{"compound": "the gas-phase ion-pair formation e⁻ + W(CO)(PH3) → W(PH3)⁻ (rearranged) + CO⁺ + e⁻", "method": "CCSD(T)//ωB97X-D3(BJ)", "remark": "not checked against measurements", "thermodynamic threshold (T = 0 K) [eV]": 13.44}
{"compound": "gas-phase DEA reaction IrCl2Br + e⁻ → IrCl2 + Br⁻", "method": "r2SCAN-D4//ωB97X-D3(BJ)", "remark": "not checked against measurements", "thermodynamic threshold (T = 0 K) [eV]": -1.04}
{"compound": "reaction IrH(CO)2(g) + e⁻ → IrH(CO)⁻(g) + CO(g)", "method": "r2SCAN-D4//ωB97X-D3(BJ)", "remark": "not checked against measurements; includes a large, rough spin-orbit shift", "thermodynamic threshold (T = 0 K) [eV]": 0.36}
{"compound": "the gas-phase dissociative electron attachment e⁻ + AlCl(OH2) → Al(OH2) + Cl⁻", "method": "PBE0-D3(BJ)//ωB97X-D3(BJ)", "remark": "not checked against measurements; a structure keeps a stray imaginary mode", "thermodynamic threshold (T = 0 K) [eV]": 1.55}
{"compound": "gas-phase dissociative ionization e⁻ + Zn(allyl)Cl → Zn(allyl)⁺ + Cl + 2 e⁻", "method": "PBE0-D3(BJ)//ωB97X-D3(BJ)", "remark": "not checked against measurements", "thermodynamic threshold (T = 0 K) [eV]": 11.42}
{"compound": "gas-phase dissociative electron attachment e⁻ + AuMe(CO) → AuMe⁻ + CO", "method": "ωB97M-V//ωB97X-D3(BJ)", "remark": "not checked against measurements", "thermodynamic threshold (T = 0 K) [eV]": 0.86}
{"compound": "gas-phase dissociative ionization e⁻ + Rh(MeCp)(cod) → Rh(MeCp)⁺ + cod + 2 e⁻", "system": "cod: 1,5-cyclooctadiene", "method": "r2SCAN-D4//ωB97X-D3(BJ)", "remark": "not checked against measurements", "thermodynamic threshold (T = 0 K) [eV]": 10.15}
{"compound": "electron-impact cracking of SnF2Br gas to SnFBr⁺ + F + 2e⁻", "method": "ωB97M-V//ωB97X-D3(BJ)", "remark": "not checked against measurements", "thermodynamic threshold (T = 0 K) [eV]": 12.92}
{"compound": "gas-phase dissociative electron attachment e⁻ + Te(OH)(OiPr) → Te(OH) + OiPr⁻", "method": "CCSD(T)//ωB97X-D3(BJ)", "remark": "not checked against measurements", "thermodynamic threshold (T = 0 K) [eV]": 0.73}
{"compound": "CF2Br⁻ + Cl dissociation channel of electron attachment to an isolated CF2ClBr molecule", "method": "PBE0-D3(BJ)//ωB97X-D3(BJ)", "remark": "not checked against measurements", "thermodynamic threshold (T = 0 K) [eV]": 1.30}
{"compound": "gas-phase dissociative ionization e⁻ + TeCl(NMe2) → Te(NMe2)⁺ + Cl + 2 e⁻", "method": "ωB97M-V//ωB97X-D3(BJ)", "remark": "not checked against measurements; spin-contaminated", "thermodynamic threshold (T = 0 K) [eV]": 10.26}
{"compound": "gas-phase ion-pair formation e⁻ + NHtBu → tBu⁺ + NH⁻ + e⁻", "system": "parent molecule: tert-butylaminyl radical", "method": "r2SCAN-D4//ωB97X-D3(BJ)", "remark": "not checked against measurements", "thermodynamic threshold (T = 0 K) [eV]": 9.59}